Calculations on a palladium-for-silicon substitution (Pd_Si) in 4H-SiC (hexagonal Si position in the 4H lattice, charge q = -1, 3 unpaired e⁻, free-carrier scattering omitted, defects at 1E20/cm3) with r2SCAN + T-matrix and Boltzmann transport (remark: this method missed its lab check on dopants that give free carriers; the defect's scattering is probably a little low; leaves out scattering by the defect's spin or reorientation) yield a mean phonon-defect scattering rate from the force-constant change alone (2 THz) of 0.11 ns⁻¹, a mean phonon-defect scattering rate from the force-constant change alone (3 THz) of 0.63 ns⁻¹, a mean phonon-defect scattering rate from the force-constant change alone (4 THz) of 2.5 ns⁻¹, a mean phonon-defect scattering rate from the force-constant change alone (6 THz) of 44 ns⁻¹, a mean phonon-defect scattering rate from the force-constant change alone (8 THz) of 140 ns⁻¹ and a mean phonon-defect scattering rate from the force-constant change alone (12 THz) of 90 ns⁻¹.